DFT results

With transition-state theory on rev-vdW-DF2//r2SCAN+rVV10, we obtain for the reaction O-H* + MoOCl4 → O-MoCl4(OH)* (addition across a double bond) on α-cristobalite SiO2(101) terminated by 4.9 non-geminal single silanol groups per nm² (1.63 nm² cell) (remark: not checked against measurements; a higher saddle may lie on the way) a common logarithm of the rate constant in s⁻¹ for the adsorbed reactant to cross the barrier at 300 °C of 3.4 and a common logarithm of the rate constant in s⁻¹ for the adsorbed reactant to cross the barrier at 400 °C of 4.8.
With transition-state theory on RPBE//r2SCAN+rVV10, we obtain for the reaction Cl* + H* → HCl(g) (recombinative desorption) at neighbouring atoms of two dimers in one row (Ge-Cl and Ge-H) on otherwise bare Ge(001)-(2×1) strained −3.0% in plane (2.41 nm² cell) (remark: r2SCAN+rVV10 missed its lab check on barriers; a state with two lone dangling bonds may have a lower, spin-polarized form; the products lie above the transition state) a log10(k/s⁻¹) at 300 °C of 3.6, a log10(k/s⁻¹) at 400 °C of 5.0 and a log10(k/s⁻¹) at 500 °C of 6.0.
Calculations on the reaction H* + H* → H2(g) (recombinative desorption) at the two atoms of the upper terrace's last dimer (Ge-H and Ge-H) on otherwise bare Si(001)-2×1 surface with rebonded SB-type steps (4.73 nm² cell) with transition-state theory on HSE06-D3(BJ)//r2SCAN+rVV10 (remark: r2SCAN+rVV10 missed its lab check on barriers; the steps were kept buckled, though a level form with spins is lower in some methods) yield a log10(k/s⁻¹) at 400 °C of -0.1, a log10(k/s⁻¹) at 600 °C of 3.1, a log10(k/s⁻¹) at 800 °C of 5.2 and a log10(k/s⁻¹) at 1000 °C of 6.6.
With transition-state theory on RPBE//r2SCAN+rVV10, we obtain for the reaction Si (adatom) + In (top layer) → Si (top layer) + In (adatom) (an adatom's exchange into the top layer) on bare InAs(110) (1.57 nm² cell) (remark: not checked against measurements) a log10(k/s⁻¹) at 400 °C of 10.9, a log10(k/s⁻¹) at 550 °C of 11.2 and a log10(k/s⁻¹) at 700 °C of 11.4.
Calculations on the etch step *HfF5 + *O + HF(g) + H2O(g) → *HfF5-F + *O-H + H2O(g) (HF splitting its H-F bond over HfF5 and O, with H2O as the proton's relay) on a-HfO2 surface, F surface density 6.7 nm⁻² (at a site where one Hf atom starts bonded to F at 1.89, F at 2.06, F at 2.09, F at 2.15, F at 2.16, O at 1.96 Å, 1.19 nm² cell) with transition-state theory on ωB97M-V//r2SCAN+rVV10 (remark: not checked against measurements; a barrierless path may exist; a higher saddle may lie on the way; a lower path may exist; one patch of a glass that a learned potential made; one site of one small amorphous model; the products lie above the transition state; the saddle may be that of another motion; the surface is metastable, as it has a lower form) yield a lg(k/s⁻¹) at 25 °C, reactant already adsorbed of -0.2, a lg(k/s⁻¹) at 250 °C, reactant already adsorbed of 5.8 and a lg(k/s⁻¹) at 600 °C, reactant already adsorbed of 8.9.
Calculations on the reaction Al (second layer) + Si (top layer) → Al (top layer) + Si (second layer) (direct exchange between the top two layers; the two bonded atoms swap places directly, with no adatom or vacancy to help) on biaxially strained (−3.0%) clean Si(001)-(2×1) (2.22 nm² cell) with transition-state theory on HSE06-D3(BJ)//r2SCAN+rVV10 (remark: not checked against measurements; its electronic state is in doubt; the reference surface relaxed to a lower form) yield a log10(k/s⁻¹) at 400 °C of 4.6, a log10(k/s⁻¹) at 600 °C of 6.7, a log10(k/s⁻¹) at 800 °C of 8.0 and a log10(k/s⁻¹) at 1000 °C of 8.9.
Calculations on the etch step (*Si)SiF3 → *SiF + SiF2(g) (SiF2 leaving; once the site has reacted with 2 F2) on Si(111) capped by a monolayer of F, one on each topmost Si (1.15 nm² cell) with transition-state theory on r2SCAN+rVV10 (remark: this method missed its lab check on barriers; an adsorbed atom starts beneath the surface; the products lie above the transition state; the saddle may be that of another motion) yield a log10(k/s⁻¹) for barrier crossing at 25 °C of -18.5, a log10(k/s⁻¹) for barrier crossing at 250 °C of -4.8 and a log10(k/s⁻¹) for barrier crossing at 600 °C of 2.6.
Calculations on the reaction O-H* + HfCl4 → O-HfCl3* + HCl (first ligand exchange) on AlN(10-10), outermost Al atoms each bonded to one OH, outermost N atoms each bonded to one H (0.93 nm² cell) with transition-state theory on HSE06-D3(BJ)//r2SCAN+rVV10 (remark: r2SCAN+rVV10 missed its lab check on barriers; a lower path may exist) yield a common logarithm of the rate constant in s⁻¹ for the adsorbed reactant to cross the barrier at 100 °C of -3.7, a common logarithm of the rate constant in s⁻¹ for the adsorbed reactant to cross the barrier at 200 °C of -0.3, a common logarithm of the rate constant in s⁻¹ for the adsorbed reactant to cross the barrier at 300 °C of 2.0 and a common logarithm of the rate constant in s⁻¹ for the adsorbed reactant to cross the barrier at 400 °C of 3.6.